* dissociative electron ionisation of an isolated GaH3(AsH3) molecule giving neutral GaH2(AsH3), H⁺ and 2 outgoing electrons: PBE0-D3(BJ)//ωB97X-D3(BJ) (remark: not checked against measurements) E_th (thermochemical, 0 K) 16.93 eV
* gas-phase dissociative ionization e⁻ + Ru(allyl)I(CO)3 → Ru(allyl)I(CO)2⁺ + CO + 2 e⁻: B2GP-PLYP-D3(BJ)//ωB97X-D3(BJ) (remark: not checked against measurements) E_th (thermochemical, 0 K) 9.38 eV
* gas-phase negative ion formation via e⁻ + WHCl → WCl + H⁻: PBE0-D3(BJ)//ωB97X-D3(BJ) (remark: not checked against measurements) E_th (thermochemical, 0 K) 2.31 eV
* the gas-phase dissociative ionization e⁻ + W(O)Me2 → W(O)Me + CH3⁺ + 2 e⁻: r2SCAN-D4//ωB97X-D3(BJ) (remark: not checked against measurements; a ground state's spin is unsure) E_th (thermochemical, 0 K) 13.30 eV
* gas-phase dissociative electron attachment e⁻ + InMe2(OSiMe3) → InMe(OSiMe3) + CH3⁻: r2SCAN-D4//ωB97X-D3(BJ) (remark: not checked against measurements) E_th (thermochemical, 0 K) 2.47 eV
* gas-phase dissociative ionization e⁻ + WF6(SMe2) → WF5(SMe2) + F⁺ + 2 e⁻: r2SCAN-D4//ωB97X-D3(BJ) (remark: not checked against measurements) E_th (thermochemical, 0 K) 21.82 eV
* polar dissociation of an isolated BH(PH3) molecule to B(PH3)⁺ and H⁻ by electron impact: B2GP-PLYP-D3(BJ)//ωB97X-D3(BJ) (remark: not checked against measurements) E_th (thermochemical, 0 K) 10.20 eV
* gas-phase ion-pair formation e⁻ + Ga(NEt2) → Ga⁻ + NEt2⁺ (rearranged) + e⁻: CCSD(T)//ωB97X-D3(BJ) (remark: not checked against measurements; an atom's spin-orbit lowering may be too small) E_th (thermochemical, 0 K) 8.03 eV
* gas-phase dissociative ionization e⁻ + TiCl3(OiPr) → TiCl3⁺ + OiPr + 2 e⁻: PBE0-D3(BJ)//ωB97X-D3(BJ) (remark: not checked against measurements) E_th (thermochemical, 0 K) 13.00 eV
* BClBr⁻ formation by electron attachment to gas-phase BClBr2 with loss of a neutral bromine atom: B2GP-PLYP-D3(BJ)//ωB97X-D3(BJ) (remark: not checked against measurements) E_th (thermochemical, 0 K) 2.83 eV
* gas-phase dissociative ionization e⁻ + AlH(OEt) → AlH + OEt⁺ (rearranged) + 2 e⁻: ωB97M-V//ωB97X-D3(BJ) (remark: not checked against measurements) E_th (thermochemical, 0 K) 9.49 eV
* e + SiCl3I → I + SiCl3+ + 2e (dissociative ionization, gas phase): r2SCAN-D4//ωB97X-D3(BJ) (remark: not checked against measurements) E_th (thermochemical, 0 K) 10.94 eV
* e + GaCl2 → Cl + GaCl+ + 2e (dissociative ionization, gas phase): CCSD(T)//ωB97X-D3(BJ) (remark: not checked against measurements) E_th (thermochemical, 0 K) 11.89 eV
* gas-phase ion-pair formation e⁻ + SiH2(NHtBu) → SiH(NHtBu)⁺ + H⁻ + e⁻: PBE0-D3(BJ)//ωB97X-D3(BJ) (remark: not checked against measurements) E_th (thermochemical, 0 K) 9.39 eV
* gas-phase dissociative ionization e⁻ + n-C3F7I → CF3CF2CFI⁺ + F + 2 e⁻, parent molecule: heptafluoro-1-iodopropane: ωB97M-V//ωB97X-D3(BJ) E_th (thermochemical, 0 K) 13.36 eV
* the gas-phase dissociative electron attachment e⁻ + Hthd → (CH3)3CC(O)CHC(OH)C(CH2)(CH3)2 + H⁻, parent molecule: 2,2,6,6-tetramethyl-3,5-heptanedione (enol): B2GP-PLYP-D3(BJ)//ωB97X-D3(BJ) (remark: not checked against measurements) E_th (thermochemical, 0 K) 3.75 eV
* dissociative electron ionisation of an isolated CF3CHFCF3 molecule giving neutral CF3CHFCF2, F⁺ and 2 outgoing electrons, parent molecule: 1,1,1,2,3,3,3-heptafluoropropane: ωB97M-V//ωB97X-D3(BJ) E_th (thermochemical, 0 K) 22.75 eV
* gas-phase dissociative ionization e⁻ + GeH3(iBu) → GeH2(iBu) + H⁺ + 2 e⁻: PBE0-D3(BJ)//ωB97X-D3(BJ) (remark: not checked against measurements) E_th (thermochemical, 0 K) 17.07 eV
* gas-phase dissociative electron attachment e⁻ + BCpCl2 → BCpCl + Cl⁻: PBE0-D3(BJ)//ωB97X-D3(BJ) (remark: not checked against measurements) E_th (thermochemical, 0 K) 1.26 eV
* gas-phase dissociative ionization e⁻ + HfCl2(OMe) → HfCl2⁺ + OCH3 + 2 e⁻: B2GP-PLYP-D3(BJ)//ωB97X-D3(BJ) (remark: not checked against measurements) E_th (thermochemical, 0 K) 12.83 eV
* the gas-phase ion-pair formation e⁻ + iBu → C3H6⁺ + CH3⁻ + e⁻, parent molecule: isobutyl radical: r2SCAN-D4//ωB97X-D3(BJ) (remark: not checked against measurements) E_th (thermochemical, 0 K) 10.38 eV
* gas-phase negative ion formation via e⁻ + PO2F → PO2 + F⁻: r2SCAN-D4//ωB97X-D3(BJ) (remark: not checked against measurements) E_th (thermochemical, 0 K) 1.74 eV
* gas-phase DEA channel Ge(SiH3)2 + e⁻ → Ge(SiH3) + SiH3⁻: B2GP-PLYP-D3(BJ)//ωB97X-D3(BJ) (remark: not checked against measurements) E_th (thermochemical, 0 K) 1.25 eV
* gas-phase negative ion formation via e⁻ + GeClI3 → GeI3 + Cl⁻: PBE0-D3(BJ)//ωB97X-D3(BJ) (remark: not checked against measurements) E_th (thermochemical, 0 K) -0.09 eV
* the gas-phase dissociative electron attachment e⁻ + SbHMe → SbMe + H⁻: PBE0-D3(BJ)//ωB97X-D3(BJ) (remark: not checked against measurements) E_th (thermochemical, 0 K) 1.97 eV
* gas-phase dissociative electron attachment e⁻ + Ge(vinyl)4 → Ge(vinyl)3⁻ + C2H3: B2GP-PLYP-D3(BJ)//ωB97X-D3(BJ) (remark: not checked against measurements) E_th (thermochemical, 0 K) 2.08 eV
* the gas-phase dissociative ionization e⁻ + Hf(SH)4 → Hf(SH)3⁺ + SH + 2 e⁻: r2SCAN-D4//ωB97X-D3(BJ) (remark: not checked against measurements) E_th (thermochemical, 0 K) 11.04 eV
* gas-phase ion-pair formation e⁻ + SiH(NHtBu) → SiH⁻ + NHtBu⁺ (rearranged) + e⁻: PBE0-D3(BJ)//ωB97X-D3(BJ) (remark: not checked against measurements) E_th (thermochemical, 0 K) 7.81 eV
* the gas-phase ion-pair formation e⁻ + SiF3(OSiH3) → SiF3⁻ + SiH3O⁺ (rearranged) + e⁻: ωB97M-V//ωB97X-D3(BJ) (remark: not checked against measurements) E_th (thermochemical, 0 K) 9.78 eV
* gas-phase negative ion formation via e⁻ + MoCl3Br2 → MoCl2Br2 + Cl⁻: ωB97M-V//ωB97X-D3(BJ) (remark: not checked against measurements) E_th (thermochemical, 0 K) -1.91 eV
* gas-phase dissociative electron attachment e⁻ + InMe(nBu) → InMe⁻ + nBu: B2GP-PLYP-D3(BJ)//ωB97X-D3(BJ) (remark: not checked against measurements) E_th (thermochemical, 0 K) 0.76 eV
* gas-phase EI fragmentation pathway TiF(OH)2 + e⁻ → [TiF(OH)]⁺ + OH + 2e⁻: CCSD(T)//ωB97X-D3(BJ) (remark: not checked against measurements) E_th (thermochemical, 0 K) 12.62 eV